Simulation summary

When FePd4Zn [P4/mmm] is calculated with r2SCAN, the elastic constant C11 is 225 GPa, the elastic constant C12 is 122 GPa, the elastic constant C13 is 159 GPa, the elastic constant C33 is 199 GPa, the elastic constant C44 is 86.8 GPa and the elastic constant C66 is 61.3 GPa.